bare (0001)-oriented cobalt surface, surface Co atom (bonded to 9 Co, and to O of the adsorbate; 0.1 Å above the adsorbate-free surface's top heavy atom; one of 2 alike) beside intact adsorbed acetic acid, coverage 1.19 per nm² by r2SCAN ΔSCF on r2SCAN+rVV10 geometries (remark: about the mean of a spin-split line) → Co 2p3/2 CLS relative to the substrate component -0.16 eV, initial-state term of ΔEB(Co 2p3/2) relative to the substrate line -0.20 eV, core-hole screening contribution to the Co 2p3/2 BE shift relative to the substrate signal 0.04 eV
uncovered (111) face of CoSi2 with a terminal silicon–cobalt–silicon trilayer, surface Co atom (bonded to 7 Si, and to C of the adsorbate; 0.5 Å below the adsorbate-free surface's top heavy atom) beside intact adsorbed acetylacetone (enol), coverage 0.91 per nm² by PBEsol ΔSCF on r2SCAN+rVV10 geometries (remark: its lab check passed, but had no case like this) → Co 2p3/2 CLS relative to the substrate component -0.01 eV